Computed values

r2SCAN on HSE06 geometries predicts that the vacancy–N complex (V_{O}–N_{O}) in α-Al2O3 (No. 167) (charge +2, spin 1/2, about C1 symmetry, nucleus: Al with 5 O at 1.86 to 1.97 Å and 1 N at 2.00 Å, 2.0 Å from the atom with the most spin) (remark: the isotropic part lacks core polarization) has an isotropic ²⁷Al hyperfine coupling a of -11.1 MHz and an axial ²⁷Al hyperfine coupling b (A∥ = a + 2b) of 2.14 MHz.
DFT-r2SCAN gives a Ga atom (bonded to 4 O; 2.42 Å from the defect) at interstitial H (charge +1; as a hydroxyl; nearest metals Ga at 2.4 Å, Ga at 2.4 Å, Ga at 2.7 Å, Ga at 2.8 Å and Ga at 3.2 Å) in amorphous indium gallium zinc oxide with an atomic ratio of In:Ga:Zn = 1:2:1 (remark: not checked against measurements; a learned potential made the glass; includes a lasting rearrangement of the glass; without the cell's charged background, about 0.2 eV higher per unit of positive charge; with the core hole its sign may differ) an initial-state Ga 1s binding-energy shift (relative to its element's mean in the defect-free film) of -0.06 eV and an initial-state Ga 1s binding-energy shift (relative to the same atom without the defect) of 0.09 eV.
LAK on r2SCAN geometries predicts that an O atom (bonded to 3 Ga; 1.86 Å from the defect) at interstitial H (charge -1; as a hydroxyl; nearest metals Ga at 2.5 Å, In at 2.6 Å, Ga at 2.7 Å, Ga at 3.0 Å and Ga at 3.1 Å) in In-Ga-O in the amorphous phase (In:Ga at. ratio 1:5) (remark: such values missed their lab check; a learned potential made the glass; metals trap two of the electrons, and in HSE06 such forms are almost never as stable as charge +1) has a quadrupole coupling C_Q of ¹⁷O of 3.73 MHz.
DFT-r2SCAN predicts that an In atom (neighbours O at 2.14, 2.14, 2.18, 2.23, 2.34 and 2.35 Å; nearest metal In at 3.13 Å; 4.42 Å from the defect) at an O vacancy (charge +1; the missing O was bonded to 3 In; nearest metals In at 2.0 Å, In at 2.0 Å, In at 2.2 Å, Ga at 3.5 Å and Zn at 3.7 Å) in amorphous indium gallium zinc oxide with an atomic ratio of In:Ga:Zn = 3:1:2 (remark: a learned potential made the glass; this form is never the stable one in HSE06) has a net s spin on the atom (in its PAW sphere) of 0.004 electrons, a net p spin on the atom (in its PAW sphere) of 0.002 electrons and a net d spin on the atom (in its PAW sphere) of 0.001 electrons.
transition-state theory on HSE06-D3(BJ)//r2SCAN+rVV10 gives the reaction Ge2H6(g) → GeH3* + GeH3* (dissociative adsorption; GeH3 goes to the Ga atom and GeH3 to the Si atom) at the two atoms of one dimer (bare Si and bare Ga) on otherwise H-covered Si(001)-2×1 (2.36 nm² cell) (remark: r2SCAN+rVV10 missed its lab check on barriers) a log10 of the rate of crossing the barrier in s⁻¹ (from the gas at 1 Torr, per free site, 400 °C) of 1.9, a log10 of the rate of crossing the barrier in s⁻¹ (from the gas at 1 Torr, per free site, 600 °C) of 2.0, a log10 of the rate of crossing the barrier in s⁻¹ (from the gas at 1 Torr, per free site, 800 °C) of 2.1, a log10 of the rate of crossing the barrier in s⁻¹ (from the gas at 1 Torr, per free site, 1000 °C) of 2.2, a log10 of the rate constant of crossing the barrier in s⁻¹ (from the adsorbed state, 400 °C) of 7.8 and a log10 of the rate constant of crossing the barrier in s⁻¹ (from the adsorbed state, 600 °C) of 9.0.
scalar-relativistic PBE0 predicts that an isolated pair of neutral Fe and Tl atoms (lowest electronic state found, classical scattering by the repulsive part of the potential, by centre-of-mass energy) (remark: not checked against measurements) has a momentum-transfer cross section (at 100 eV) of 4.76 Å², a momentum-transfer cross section (at 300 eV) of 2.96 Å², a momentum-transfer cross section (at 1000 eV) of 1.64 Å² and a momentum-transfer cross section (at 3000 eV) of 0.909 Å².
rev-vdW-DF2 on r2SCAN+rVV10 geometries gives one Ag atom on free-standing monolayer 1H-MoSe2 with a vacancy of one Mo and three of its Se neighbours (cut from the upper face) (remark: not checked against measurements; leaving the opening costs more) a barrier to pass through the sheet from where it lands (from above) of 0.23 eV, a barrier to pass through the sheet from where it lands (from below) of 0.13 eV and a barrier to pass through the sheet from its deepest site of 0.24 eV.
DFT (LDA) gives rutile-structured TiO2 with 2 yttrium substituted for titanium and 1 missing oxygen atom per 8 formula units (Imm2 configuration, lowest in energy of those found, (001) film with biaxial strain η = +2%) (remark: not checked against measurements) a strain energy relative to the stress-free cell of 21.0 meV per formula unit and a mean in-plane stress (positive if tensile) of 4.7 GPa.